DFT results

| compound | case | theory | remark | harmonic frequency [cm-1] |
|---|---|---|---|---|
| α-cristobalite SiO2(101) with a single-silanol density of 4.9 nm⁻² | band of the bend of OH bonded to Hf and Si (the lower in wavenumber of 2 such; one mode per cell) at the reacting site before the step Hf-O-H* + ZnEt2 → Hf-O-ZnEt* + C2H6 (earlier: HfCl4 binds at O-H and loses Cl as HCl, then H2O replaces the grafted group's Cl with OH, releasing HCl (three times)), slab model with a cell area of 1.6 nm² | rev-vdW-DF2 | such values missed their lab check in r2SCAN+rVV10; less sure, as it couples to atoms that were held | 498 |